First-principles data

monoclinic Pd5Ge in C2/m, monoclinic; LDA (VWN); density of states within about 0.2 eV of the Fermi level: 0.642 states/eV per atom
orthorhombic BaCa2Zn2 in Cmmm, orthorhombic; r2SCAN meta-GGA; density of states within about 0.2 eV of the Fermi level: 0.873 states/eV per atom; shear modulus (Hill average): 11.86 GPa; Young's modulus (Hill average): 30.12 GPa; Poisson's ratio (Hill average): 0.270; longitudinal speed of sound in a polycrystal: 3.306 km/s; transverse speed of sound in a polycrystal: 1.855 km/s
tetragonal Ti2MoAl in P4/mmm, tetragonal; rev-vdW-DF2; density of states within about 0.2 eV of the Fermi level: 0.676 states/eV per atom; mean Fermi velocity: 3.494 10⁵ m/s
tetragonal CaIrSn in P4/nmm, tetragonal, +1.5% (001) biaxial strain; TASK; density of states within about 0.2 eV of the Fermi level: 0.432 states/eV per atom
orthorhombic NbMo2Ir in Ama2, orthorhombic; MS-PBEl; density of states within about 0.2 eV of the Fermi level: 1.025 states/eV per atom
trigonal TiTaGaC in P-3m1, trigonal, +1.5% (0001) biaxial strain; DFT (PBEsol); density of states within about 0.2 eV of the Fermi level: 0.312 states/eV per atom; energy relative to the unstrained cell: 6.798 meV/atom; mean in-plane stress, positive in tension: 5.223 GPa
BaAg2Al3 in P6/mmm; HSE06 hybrid DFT; density of states within about 0.2 eV of the Fermi level: 0.312 states/eV per atom
monoclinic Ag2Cu3Al2 in C2/m, monoclinic, -3% [001] uniaxial strain; DFT (PBEsol) (remark: doubtful: it relaxed to a cell whose proportions differ from the given one's by over 8%); density of states within about 0.2 eV of the Fermi level: 0.252 states/eV per atom; energy relative to the unstrained cell: -0.096 meV/atom; uniaxial stress, positive in tension: 0.566 GPa